DFT results

Formula & Functional & Remark & Result \\
\hline
SnO$_{2}$–ZnO glass (63 mol% SnO$_{2}$, 37 mol% ZnO) & r2SCAN+rVV10 & a learned potential made the glass & harmonic lattice specific heat C$_{V}$ at 100 K 0.175 kJ/(kg K); harmonic lattice specific heat C$_{V}$ at 150 K 0.257 kJ/(kg K); harmonic lattice specific heat C$_{V}$ at 200 K 0.321 kJ/(kg K); harmonic lattice specific heat C$_{V}$ at 250 K 0.368 kJ/(kg K); harmonic lattice specific heat C$_{V}$ at room temperature 0.403 kJ/(kg K); harmonic lattice specific heat C$_{V}$ at 400 K 0.447 kJ/(kg K) \\
(Ta$_{2}$O$_{5}$)$_{0.258}$(HfO$_{2}$)$_{0.415}$(GeO$_{2}$)$_{0.327}$ glass & r2SCAN+rVV10 & a learned potential made the glass & harmonic lattice specific heat C$_{V}$ at 500 K 0.374 kJ/(kg K); harmonic lattice specific heat C$_{V}$ at 600 K 0.388 kJ/(kg K) \\